Q: What does r²SCAN give for a Se$_{S}$ center in Li$_{3}$NbS$_{4}$ in P-43m, #215 (1 of 16 replaced) (remark: doubtful)?
A: The ΔV$_{atom}$/V$_{atom}$ is 0.189 %.